Calculations on RbSe2Ta (space group No. 187) with TASK yield a reciprocal of the direction-averaged inverse hole effective mass of 0.673 mₑ.

With r2SCAN+SOC, we obtain for Ca4TaSbN6 (space group C2) a reciprocal of the direction-averaged inverse hole effective mass of 0.532 mₑ.